Calculated properties

According to r²SCAN, SrNiCu [P6̄m2] has a colour parameter L* of 76, a redness (a*) of -1, a b* (CIELAB color) of -3 and a C* value in CIELAB color space of 4.